First-principles data

[RPBE] Ag5SnPbO6 (P312, No. 149), -1.5% uniaxial strain along [11-20]: density of states within about 0.4 eV of the Fermi level = 0.124 states/eV per atom
[DFT (PBEsol)] MnFeGa4O8 (F-43m, No. 216), -3.6% uniaxial strain along [110], other dimensions held (remark: not the ground state; doubtful): density of states within about 0.4 eV of the Fermi level = 0.205 states/eV per atom, spin polarisation near the Fermi level = -96.20 %
[DFT (r2SCAN)] ReMoO6 (P4/nmm, No. 129): density of states within about 0.4 eV of the Fermi level = 0.173 states/eV per atom, highest zone-centre vibration of the computed cell = 1015 cm⁻¹
[DFT-LDA] TaNbCN (R-3m), R-3m order with 38% unlike pairs: density of states within about 0.4 eV of the Fermi level = 0.309 states/eV per atom
[PW91] AuCuSn2 (P-3m1, No. 164), +3% biaxial strain in the (0001) plane: density of states within about 0.4 eV of the Fermi level = 0.378 states/eV per atom, energy relative to the unstrained cell = 15.58 meV/atom, mean in-plane stress, positive in tension = 3.814 GPa
[DFT (PBE)] Pd2Ag7Cu3Sn4 (Pm, No. 6), -3.6% uniaxial strain along [001]: density of states within about 0.4 eV of the Fermi level = 0.310 states/eV per atom
[revPBE] Ti2W2AlC3 (P3m1, No. 156), -2% uniaxial strain along [0001]: density of states within about 0.4 eV of the Fermi level = 0.285 states/eV per atom
[r2SCAN+SOC] Ba10InAl10Bi (Pmm2, No. 25), +1.6% biaxial strain in the (001) plane: density of states within about 0.4 eV of the Fermi level = 0.455 states/eV per atom
[DFT (PBEsol)] NbW2ReSe8 (P3m1, No. 156): density of states within about 0.4 eV of the Fermi level = 0.389 states/eV per atom, spin polarisation near the Fermi level = 9.68 %, largest spin moment on one atom = 0.378 μB
[DFT-LDA] Na9Ga4 (Cmcm, No. 63), at 2 GPa (remark: doubtful): density of states within about 0.4 eV of the Fermi level = 0.384 states/eV per atom
[revPBE] Ta6CAsN4 (Pm, No. 6), +1% uniaxial strain along [100]: density of states within about 0.4 eV of the Fermi level = 0.206 states/eV per atom
[DFT-LDA] Nb3MoS7Se (P3m1, No. 156) (remark: doubtful): density of states within about 0.4 eV of the Fermi level = 0.539 states/eV per atom
[DFT-LDA] TiSiGe (C2/m, No. 12): density of states within about 0.4 eV of the Fermi level = 0.312 states/eV per atom
[DFT (PBEsol)] Pt3Ni5Si4 (P3m1, No. 156), +0.75% biaxial strain in the (10-10) plane: density of states within about 0.4 eV of the Fermi level = 0.418 states/eV per atom, energy relative to the unstrained cell = 0.672 meV/atom, mean in-plane stress, positive in tension = 1.325 GPa
[DFT (PBEsol)] Mn6Pt5Ni (Pmmm): density of states within about 0.4 eV of the Fermi level = 0.543 states/eV per atom, spin polarisation near the Fermi level = -10.85 %, largest spin moment on one atom = 3.799 μB
[PBE+D3(BJ)] Zr4SSe6Te (P3m1): density of states within about 0.4 eV of the Fermi level = 0.177 states/eV per atom
[DFT (PBE)] ZrPtSi (P4222, No. 93), -0.5% uniaxial strain along [100]: density of states within about 0.4 eV of the Fermi level = 0.662 states/eV per atom
[DFT-LDA] MgCr4Se8 (R3m, No. 160), on the lattice of MgCr4S8: density of states within about 0.4 eV of the Fermi level = 0.443 states/eV per atom, spin polarisation near the Fermi level = 57.28 %, largest spin moment on one atom = 2.432 μB
[PBE+D4] AuInTe2 (P-6m2, No. 187), at 0.5 GPa: density of states within about 0.4 eV of the Fermi level = 0.494 states/eV per atom
[DFT (r2SCAN)] Co5Rh (Pmm2, No. 25): density of states within about 0.4 eV of the Fermi level = 0.864 states/eV per atom, spin polarisation near the Fermi level = -59.63 %, largest spin moment on one atom = 2.024 μB
[LAK] Ti2C (Fd-3m): density of states within about 0.4 eV of the Fermi level = 0.473 states/eV per atom
[r2SCAN+D3(BJ)] tellurium (Te) (Pm-3m, No. 221): density of states within about 0.4 eV of the Fermi level = 0.537 states/eV per atom, energy relative to the P3121 structure = 66.77 meV/atom
[DFT (PBEsol)] HfTi3Si8 (C222, No. 21), +2% biaxial strain in the (001) plane, other dimensions held: density of states within about 0.4 eV of the Fermi level = 0.357 states/eV per atom
[DFT-LDA] PtHf (P4/mmm, No. 123): density of states within about 0.4 eV of the Fermi level = 0.892 states/eV per atom
[DFT (PBE)] Mo2CoNiP2 (P-62m, No. 189), +1% biaxial strain in the (0001) plane, other dimensions held: density of states within about 0.4 eV of the Fermi level = 0.678 states/eV per atom, energy relative to the unstrained cell = 4.171 meV/atom, mean in-plane stress, positive in tension = 5.592 GPa
[rev-vdW-DF2] Ba2AuGaCl8 (P4mm) (remark: doubtful): density of states within about 0.4 eV of the Fermi level = 0.134 states/eV per atom
[DFT-LDA] WMoN2 (P3m1, No. 156), +2.4% biaxial strain in the (0001) plane: density of states within about 0.4 eV of the Fermi level = 0.744 states/eV per atom
[DFT (PBE)] silver(II) fluoride (AgF2), two-dimensional (2D) nanosheet: density of states within about 0.4 eV of the Fermi level = 0.635 states/eV per atom
[TPSS] NbWAl10 (R-3, No. 148): density of states within about 0.4 eV of the Fermi level = 0.215 states/eV per atom
[PBE+D3(BJ)] CuInI4 (P-3m1), +2.4% biaxial strain in the (0001) plane, other dimensions held (remark: doubtful): density of states within about 0.4 eV of the Fermi level = 0.850 states/eV per atom
[DFT (PBEsol)] W3MoSi8 (Cmmm, No. 65) (remark: doubtful: the average over energy may be far from the value at the Fermi level itself, and can even change the other way): density of states within about 0.4 eV of the Fermi level = 0.120 states/eV per atom
[LAK] Ta3NbAl8 (P3m1, No. 156): density of states within about 0.4 eV of the Fermi level = 0.527 states/eV per atom